Task: estimate the PET-OMAD-S (machine-learned potential) result for Sn2Se3S (Fmm2).
Answer: formation energy -0.23 eV per atom

Q: What does HSE06 hybrid DFT give for Mo4RuAlN2 (P-6m2) (remark: doubtful: it includes the strain energy of another functional's geometry)?
A: The formation energy is -0.09 eV per atom.

In experiments on NbC (cubic, Fm-3m), the formation enthalpy is -138.1 kJ/mol (298 K).
Task: estimate the r2SCAN meta-GGA result for NbC (P-6m2).
Answer: formation energy -0.26 eV per atom

Q: What does GGA-PBEsol give for MgCuVO4 (Cmcm)?
A: The formation energy is -2.11 eV per atom.

Q: What does DFT-LDA give for Zn2WO4 (C2/c)?
A: The formation energy is -1.85 eV per atom.

Task: estimate the MACE-MPA-0 (machine-learned potential) result for Ac4N2Se3 (C2/m) (remark: doubtful: it relaxed to a cell whose proportions differ from the given one's by over 8%).
Answer: formation energy -1.77 eV per atom

Q: What does r2SCAN meta-GGA give for TiIr2Cu (P4/mmm)?
A: The formation energy is -0.57 eV per atom.

Q: What does GGA-PBEsol give for Ti4C3N (Cmmm) (remark: doubtful: two programs disagree under PBEsol)?
A: The formation energy is -1.21 eV per atom.

Q: What does rev-vdW-DF2 give for BaCaP2As2 (P-1) (remark: doubtful: it includes the strain energy of another functional's geometry)?
A: The formation energy is -0.73 eV per atom.

Task: estimate the DFT-LDA result for Ba3Pt2AuAs3 (R32) (remark: doubtful: it includes the strain energy of another functional's geometry).
Answer: formation energy -0.99 eV per atom

Q: What does rVV10 give for SnC2N2O2 (P-1)?
A: The formation energy is -0.61 eV per atom.

Task: estimate the TM result for Rh3Ni (P-6m2) (remark: not the ground state; doubtful: it includes the strain energy of another functional's geometry).
Answer: formation energy 0.09 eV per atom

Q: What does GGA-PBEsol give for Sc2In2O (R-3m)?
A: The formation energy is -1.40 eV per atom.

Task: estimate the MACE-MPA-0 (machine-learned potential) result for BeHgMg2Se4 (R3m).
Answer: formation energy -0.79 eV per atom

Task: estimate the r2SCAN meta-GGA result for Al5As2Sb3 (R3m).
Answer: formation energy -0.37 eV per atom

Task: estimate the r2SCAN meta-GGA result for Co2Ni2GePb (P4mm).
Answer: formation energy 0.26 eV per atom

Q: What does r2SCAN meta-GGA give for Y2ZrC2N (C2/m)?
A: The formation energy is -0.97 eV per atom.

Task: estimate the r2SCAN meta-GGA result for La3Y2LuSb3P3 (Cm).
Answer: formation energy -1.59 eV per atom

Task: estimate the GGA-PBEsol result for Mg3Ir2PtIn3 (P-62m).
Answer: formation energy -0.35 eV per atom

Task: estimate the WC result for Cd2Hg2SeS3 (C2) (remark: doubtful: it includes the strain energy of another functional's geometry).
Answer: formation energy -0.40 eV per atom

Task: estimate the r2SCAN meta-GGA result for Al6NP2As3 (P3m1).
Answer: formation energy -0.61 eV per atom

Task: estimate the HSE06 hybrid DFT result for Ca2CdSeO6 (R-3).
Answer: formation energy -1.75 eV per atom

Q: What does DFT-LDA give for LiScAuIn (F-43m)?
A: The formation energy is -0.73 eV per atom.

Task: estimate the PET-OMat-S (machine-learned potential) result for MgRuZn (Imma).
Answer: formation energy -0.11 eV per atom

Task: estimate the PET-OMat-S (machine-learned potential) result for Ti2SiMoC4 (P3m1).
Answer: formation energy 0.01 eV per atom

Task: estimate the SG4 result for Cd3Hg3Se5Te (P3m1).
Answer: formation energy -0.33 eV per atom

Q: What does GGA-PBEsol give for In3B2P3As2 (Imm2)?
A: The formation energy is 0.11 eV per atom.

Experimentally, NiSb2 (Pnnm) has a formation enthalpy of -74.1 kJ/mol (ε).
Task: estimate the TM result for NiSb2 (Pnnm).
Answer: formation energy -0.26 eV per atom

Task: estimate the GGA-PBEsol result for Zr2RhAu (P4/mmm).
Answer: formation energy -0.59 eV per atom

Task: estimate the r2SCAN meta-GGA result for Y2Ga2Se (R-3m).
Answer: formation energy -1.35 eV per atom

Task: estimate the GGA-PBEsol result for MgPbF6 (Fm-3m).
Answer: formation energy -2.50 eV per atom

Q: What does HSE06 hybrid DFT give for Al7P2As3N2 (R3m)?
A: The formation energy is -0.55 eV per atom.